Calculations on KCu2F8 (I422) with DFT-r2SCAN yield a magnitude of C_Q(Cu) of 85.8 MHz, a frequency of the uppermost Cu NQR line of 43.8 MHz, a zz component of the F electric-field-gradient tensor in its principal axis system of 20.0 ×10²¹ V/m² and a (V_xx − V_yy)/V_zz at the F site of 0.40.